DFT results

RPBE//rev-vdW-DF2 gives CH$_{2}$ adsorbate on Mo$_{3}$Si(110), Si-terminated (remark: the same calculation in rev-vdW-DF2 missed its lab check) a formation energy (against CH4(g) and H2(g)) of 1.28 eV.

rev-vdW-DF2 gives Mo((CH3)3CN)2(N(CH3)2) adsorbed on Mo/N-terminated β-Mo2N(001) (remark: this method missed its lab check; the program warned about an electronic state) a formation energy (against Mo(s), CH4(g), NH3(g) and H2(g)) of 4.14 eV.

r²SCAN+rVV10//rev-vdW-DF2 predicts that Mo(C$_{2}$H$_{4}$)Br$_{3}$ on Mo(110) (remark: the same calculation in rev-vdW-DF2 missed its lab check; some starts fell apart, so it may be short-lived) has a formation energy (against Mo(s), HBr(g), CH4(g) and H2(g)) of -4.96 eV.

rev-vdW-DF2 gives CH$_{2}$CC/NiAl(110) with mixed Al/Ni termination (remark: this method missed its lab check) a formation energy (against CH4(g) and H2(g)) of 4.37 eV.

rev-vdW-DF2 predicts that adsorbed SiH$_{3}$SiH on Si-terminated tetragonal MoSi$_{2}$(112) (remark: this method missed its lab check) has a formation energy (against SiH4(g) and H2(g)) of -0.78 eV.

DD-PBE0 gives one added water molecule (whole or as two hydroxyls) in amorphous In-Zn oxide (In:Zn = 1:3) (at a site beside a void where it rests at charge 0 as two hydroxyls, with O bonded to Zn at 1.95 Å, In at 2.12 Å, and O bonded to Zn at 1.94 Å, Zn at 2.03 Å, In at 2.24 Å, Fermi level at the conduction band minimum, against water vapour) (remark: a learned potential made the glass; not checked against measurements, and a related check on crystals missed; without dispersion; one site in one model) a formation energy (charge 0) of -0.56 eV.

optB88-vdW//rev-vdW-DF2 gives NBN on Ru(0001) (remark: the same calculation in rev-vdW-DF2 missed its lab check) a formation energy (against NH3(g), BH3(g) and H2(g)) of -1.07 eV.

RPBE on r²SCAN geometries gives a neutral C vacancy in TiC (Fm-3m) (remark: not checked against measurements) a formation energy (against diamond) of 0.50 eV.

DD-PBE0 predicts that a substitutional nitrogen impurity (N_O) in amorphous InGaZnO$_{4}$ prepared by melt quenching at 3 K/ps (n-type limit (E$_{F}$ at the CBM), chemical potentials set by ½N$_{2}$ and ½O$_{2}$, original first shell of the O site: Ga at 1.85 Å, Zn at 2.03, 2.07 and 2.09 Å) (remark: a learned potential made the glass; not checked against measurements, and a related check on crystals missed; one site in one model) has a formation energy (charge +1) of 5.75 eV and a formation energy (charge -1) of 3.22 eV.

RPBE//rev-vdW-DF2 predicts that cyclo[CH(SiCl)CHCHCHCH] adsorbed on Co/Si-terminated CoSi2(110) (remark: the same calculation in rev-vdW-DF2 missed its lab check) has a formation energy (against HCl(g), SiH4(g), CH4(g) and H2(g)) of 5.69 eV.

r²SCAN+rVV10//rev-vdW-DF2 predicts that OH on Si-terminated C54-TiSi$_{2}$(111) (remark: the same calculation in rev-vdW-DF2 missed its lab check) has a formation energy (against H2O(g) and H2(g)) of -0.92 eV.

r²SCAN+rVV10//rev-vdW-DF2 predicts that AlF$_{2}$ on Rh(111) (remark: the same calculation in rev-vdW-DF2 missed its lab check; the slab's lower magnetic state isn't used) has a formation energy (against Al(s), HF(g) and H2(g)) of -4.33 eV.

r²SCAN+rVV10//rev-vdW-DF2 predicts that CH$_{3}$CCHC(CH$_{3}$)O* on Al-terminated θ-CuAl$_{2}$(001) (remark: the same calculation in rev-vdW-DF2 missed its lab check) has a formation energy (against CH4(g), H2O(g) and H2(g)) of 3.95 eV.

HISS gives interstitial N$_{2}$ in a-InGaZnO with In:Ga:Zn = 2:1:1 (site: beside a void, species at charge 0: N$_{2}$ molecule, metal bonds: none for one N and Zn at 2.43 Å for the other, Fermi level: CBM, reference: N$_{2}$ gas) (remark: a learned potential made the glass; not checked against measurements; without dispersion; one site in one model) a formation energy (charge 0) of 0.41 eV.

r²SCAN+rVV10//rev-vdW-DF2 gives SiN(C(CH3)(NCH(CH3)2))(CH(CH3)2) adsorbed on Cu(111) (remark: the same calculation in rev-vdW-DF2 missed its lab check) a formation energy (against CH4(g), NH3(g), SiH4(g) and H2(g)) of 6.25 eV.

HISS gives an N vacancy near the Si$_{3}$N$_{4}$/GaN interface, polar faces of GaN (3.7 Å deep in a-Si$_{3}$N$_{4}$ on Ga-face GaN (0001), interface 1, 3 Si neighbours, Fermi level at the GaN valence-band maximum, chemical potential from the N$_{2}$ molecule) (remark: one site in one model; the defect moves or rebonds away from this site; includes a wider rearrangement of the stack; not converged with the cell's size; not checked against measurements) a formation energy (charge 0) of 1.05 eV.

optB88-vdW//rev-vdW-DF2 predicts that CH$_{2}$CHC_ad on the CoSi(100) facet terminated by both Co and Si and already bearing SiCl at a surface density of 9.4 nm⁻² (1.17 nm² surface supercell) (remark: the same calculation in rev-vdW-DF2 missed its lab check on clean surfaces; the layer rearranges into a higher form than its reference, and a lower one may exist) has a formation energy (against CH4(g) and H2(g)) of 5.97 eV and a change in adsorption energy from the clean surface (positive if weaker) of 2.75 eV.

RPBE//rev-vdW-DF2 predicts that BHF on W(110) (remark: the same calculation in rev-vdW-DF2 missed its lab check) has a formation energy (against BH3(g), HF(g) and H2(g)) of -2.81 eV.

r²SCAN+rVV10//rev-vdW-DF2 gives Cp adsorbed on Si-terminated ZrSi2(021) (axes c < a < b) (remark: the same calculation in rev-vdW-DF2 missed its lab check) a formation energy (against CH4(g) and H2(g)) of 5.70 eV.

rev-vdW-DF2 gives Ir(cyclo[C(CH2)CHCHCHCH])(cod) adsorbed on Ir(211) (cod: 1,5-cyclooctadiene) (remark: this method missed its lab check) a formation energy (against Ir(s), CH4(g) and H2(g)) of 10.18 eV.

DFT-r2SCAN gives chlorine interstitial (Cl_i) in a-In-Ga-Zn-O with In:Ga:Zn = 4:1:1 (at a site where it rests at charge -1 as a chloride ion, with Cl bonded to Zn at 2.53 Å, In at 2.68 Å, In at 2.71 Å, In at 2.93 Å, Fermi level at the conduction band minimum, against ½Cl2) (remark: a learned potential made the glass; not checked against measurements; one site in one model) a formation energy (charge -1) of -0.82 eV.

DFT-r2SCAN gives interstitial F in amorphous In-Ga oxide (In:Ga = 3:1) (at a site where it rests at charge -1 as a fluoride ion, with F bonded to Ga at 2.02 Å, In at 2.40 Å, In at 2.43 Å, Fermi level at the conduction band minimum, against ½F2) (remark: a learned potential made the glass; not checked against measurements; one site in one model) a formation energy (charge -1) of -2.52 eV.

DD-PBE0 predicts that interstitial F in amorphous In-Ga-Zn oxide (In:Ga:Zn = 3:2:1) (mean over sites, Fermi level at the conduction band minimum, against ½F2) (remark: a learned potential made the glass; not checked against measurements) has a formation energy (charge -1) of -3.36 eV.

HISS gives a-In-Ga-O (In:Ga = 1:5) containing an Cl_i defect (site where it sits as a chloride ion in charge state -1, Cl bonded to two Ga atoms at 2.38 and 2.56 Å, E$_{F}$ at the CBM, relative to ½Cl$_{2}$) (remark: a learned potential made the glass; not checked against measurements; one site in one model; includes a lasting rearrangement of the glass) a formation energy (charge -1) of -1.17 eV.

DFT-HSE06 predicts that H_i near the amorphous SiO$_{2}$/amorphous InGaZnO$_{4}$ interface, model 2 (1.5 Å into the amorphous SiO2 from interface 1, bonded to 1 O at charge +1, bonded to 1 O at charge -1, Fermi level at the VBM of amorphous InGaZnO4, against H2 molecules) (remark: one site in one model; its depth differs with its charge; not checked against measurements) has a formation energy (charge +1) of -3.23 eV.

DFT-HSE06 predicts that the oxygen vacancy near the interface of nitridation-treated SiO$_{2}$ on the polar surfaces of 4H-SiC (2.0 Å into the amorphous SiO2 from interface 1, the Si face, (0001), of 4H-SiC against nitrided SiO2, at a site bonded to 2 Si, Fermi level at the VBM of 4H-SiC, against O2 molecules) (remark: one site in one model; not checked against measurements) has a formation energy (charge 0) of 5.70 eV.

r²SCAN+rVV10//rev-vdW-DF2 gives atomic B adsorbed on Ni-terminated δ-Ni2Si(100) (axes b < a < c) (remark: the same calculation in rev-vdW-DF2 missed its lab check) a formation energy (against BH3(g) and H2(g)) of -0.47 eV.

DD-PBE0 predicts that fluorine interstitial (F_i) in a-In-Ga-Zn-O with In:Ga:Zn = 3:1:2 (fluoride site in the -1 state, F bound to 2 Zn (2.01, 2.17 Å), E$_{F}$ at the CB edge, ref. ½F$_{2}$) (remark: a learned potential made the glass; not checked against measurements; one site in one model) has a formation energy (charge -1) of -3.22 eV.

DFT-r2SCAN gives hydrogen interstitial (H_i) in a-In-Ga-Zn-O with In:Ga:Zn = 2:1:3 (mean over sites, Fermi level at the conduction band minimum, against ½H$_{2}$) (remark: a learned potential made the glass; not checked against measurements) a formation energy (charge +1) of -0.95 eV and a formation energy (charge -1, counting only the hydride at -1) of 1.34 eV.

HISS predicts that amorphous In-Ga-O (In:Ga = 2:1) containing one interstitial N$_{2}$ molecule (site: beside a void, species at charge 0: N$_{2}$ molecule, metal bonds: none for one N and In at 2.48 Å for the other, Fermi level: CBM, reference: N$_{2}$ gas) (remark: a learned potential made the glass; not checked against measurements; without dispersion; one site in one model) has a formation energy (charge 0) of 2.77 eV.

rev-vdW-DF2 predicts that adsorbed Nb[N(CH$_{3}$)$_{2}$]2 on the silicon-terminated (10$\bar{1}$2) surface of NbSi$_{2}$ (remark: this method missed its lab check) has a formation energy (against Nb(s), CH4(g), NH3(g) and H2(g)) of 1.42 eV.

RPBE//rev-vdW-DF2 gives cyclo[C(CH)CCCHCH] adsorbed on Si-terminated NiSi2(111) (remark: the same calculation in rev-vdW-DF2 missed its lab check) a formation energy (against CH4(g) and H2(g)) of 9.96 eV.